According to DFT (r2SCAN), TiAu4 in Pnma, No. 62 (+0.75% (001) biaxial strain) has an atomic volume of 17.1 Å^3/atom. At the optB88-vdW level, ScAuAg in P4/mmm, No. 123 shows an atomic volume of 18.6 Å^3/atom.